First-principles data

When the (010) RbSiH3 surface [P21/m, no. 11] (13.4 Å film) is calculated with HSE06, the electron affinity (EA) is 1.3 eV. We ran WC on the (010) CuInSTe surface [Cc, no. 9] (8.2 Å film) and found that its electron affinity (EA) is 4.0 eV.